DFT results

r²SCAN gives the (311) face of R-niobium pentoxide (C2/m) a surface energy of 0.61 J/m².
rVV10 predicts that As3Te2S (P-3m1) has a density of 5.40 g/cm³, an energy above competing phases of 13 meV/atom and a states at Fermi level of 0.03 per eV per atom.
HSE06 gives GaAl2P3 (Cc) an energy of formation of -0.66 eV per atom.
the bands' velocities (r²SCAN, with PBEsol's spin-orbit correction) gives Hf3Re2Au (P4/mmm) a plasma energy in r2SCAN, with any correction for spin-orbit coupling of 3.68 eV.